r-BN, 2D form, 2-layer
functional: DFT-PBE
remark: doubtful
electron affinity: 1.27 eV
lab value: BN (cubic, F-43m): electron affinity = -0.3 eV

ZnS2 (Pa-3), (001) surface, 6.0 Å film
functional: HSE06@PBE
electron affinity: 3.35 eV

(11-20) GaBN2 surface (P3m1), 8.6 Å slab
functional: DFT-PBEsol
electron affinity: 3.08 eV

Hf2Zr2S4TeSe3, 2D form
functional: AM05
remark: doubtful
electron affinity: 5.25 eV

(11-20) CdZnNF surface (P3m1), 8.5 Å slab
functional: DFT-PBE
electron affinity: 4.60 eV

(11-20) Al2PAs surface (P3m1), 11.9 Å slab
functional: DFT-PBE
electron affinity: 3.87 eV

(010) TiO2 surface (Pnma), 7.5 Å slab
functional: DFT-PBE
electron affinity: 4.63 eV
lab value: TiO2 (phase not stated): electron affinity = 4 eV

Ca3In2As4 (Pnnm), (001) surface, 4.3 Å film
functional: DFT-PBEsol
electron affinity: 3.50 eV

lonsdaleite (C) (P63/mmc), (0001)-oriented surface, H-passivated thin film, t = 6.2 Å
functional: HSE06@PBE
electron affinity: 0.76 eV

SnGeSb4Se8, 2D form
functional: DFT-PBE
electron affinity: 4.77 eV

(010) AgTlTe surface (Pnma), 9.9 Å slab
functional: DFT-PBE
electron affinity: 3.49 eV

(11-20) In2AlSb2As surface (P3m1), 6.6 Å slab
functional: HSE03
electron affinity: 4.55 eV

(110) LiGaSe2 surface (I-42d), 10.4 Å slab
functional: DFT-PBEsol
electron affinity: 3.73 eV

(0001) corundum-type In2O3 surface, 9.7 Å slab
functional: DFT-PBE
electron affinity: 5.27 eV
lab value: In2O3 (Ia-3): electron affinity = 4.5 eV

(11-20) Al5P4As surface (R3m), 7.8 Å slab
functional: DFT (r2SCAN)
electron affinity: 4.28 eV

(110) cubic Cs3AlF6 surface (Fm-3m), 9.8 Å slab
functional: DFT (r2SCAN)
electron affinity: 1.21 eV

(001) rutile VO2 surface, 4.2 Å slab
functional: DFT (r2SCAN)
electron affinity: 4.98 eV

ZrTiO4 (Pmn21), (100) surface, 5.8 Å film
functional: vdW-DF-C09
electron affinity: 3.34 eV

Sc2BiO4Br, (101)-oriented film, ≈7-Å-thick layer with the outermost O substituted by Se, indices in the ordered crystal's lattice basis
functional: DFT-PBEsol
electron affinity: 3.69 eV

SnPt2S2Te3Se, 2D form
functional: LAK
remark: doubtful
electron affinity: 4.10 eV

Zn2SeTe (R3m), (11-20) surface, 6.2 Å film
functional: DFT (LDA)
electron affinity: 3.90 eV

Bi4Sb2Se6Te3, 2D form
functional: DFT-PBEsol
electron affinity: 4.92 eV

(11-20) PbSnSeTe surface (R3m), 8.8 Å slab
functional: DFT-PBEsol
electron affinity: 3.90 eV

Si3N4, (0001) film, about 7 Å thick, with P for the outermost N
functional: DFT-PBEsol
electron affinity: 4.30 eV

(100) GaAl2Sb2As surface (Imm2), 8.6 Å slab
functional: PBE+D3
electron affinity: 3.83 eV

(110) ScBN2 surface (C2/m), 7.8 Å slab
functional: DFT-PBE
electron affinity: 2.45 eV

PtAsBr (P3m1), 2D form, 3-layer
functional: DFT-PBE
remark: doubtful: the smearing may have much effect on the result
electron affinity: 5.23 eV

(010) InGa2P2As surface (Cm), 4.0 Å slab
functional: DFT-PBEsol
electron affinity: 3.71 eV

Pb3Se2Te (C2/m), (010) surface, 13.4 Å film
functional: DFT-PBE
electron affinity: 3.99 eV

Bi3SbTeSe5, 2D form
functional: DFT-PBEsol
electron affinity: 5.01 eV

MgCd2Zn3O6, (10-10) film, about 10 Å thick ({11-20} on the underlying hexagonal axes), with Hg for the outermost Cd
functional: DFT-PBE
electron affinity: 4.79 eV

(11-20) CaHfO2F2 surface (R3m), 5.5 Å slab
functional: DFT-PBE
electron affinity: 2.55 eV